When W3Zn2O8 (space group R-3m) is calculated with Boltzmann equation in r²SCAN+U, the coherence fraction κ_C/κ_L at 300 K (r2SCAN+U, BTE) is 3.40 %, the lattice thermal conductivity anisotropy κ_max/κ_min at 300 K (r2SCAN+U, BTE) is 3.27, the κ_lat along the lowest-conductivity axis (T = 300 K, BTE, r²SCAN+U) is 3.89 W m-1 K-1, the average phonon linewidth-to-frequency ratio at 300 K from the Boltzmann transport equation with r2SCAN+U is 1.11 % and the average lattice thermal conductivity at 300 K (r2SCAN+U) is 9.80 W m-1 K-1. We ran Boltzmann equation in r²SCAN+U+rVV10 on Co2(TeO3)Cl2 (space group P21/m) and found that its coherence fraction κ_C/κ_L at 300 K (r2SCAN+U, BTE) is 9.47 % and its average phonon linewidth-to-frequency ratio at 300 K from r2SCAN+U+vdW is 2.8 %.